Simulation summary

According to r2SCAN+rVV10, TlFeTe2 (I-4m2) has a calculated density of 7.05 g/cc, an energy relative to competing phases of 57 meV atom⁻¹ and a crystal binding energy relative to isolated atoms of 3.21 eV atom⁻¹.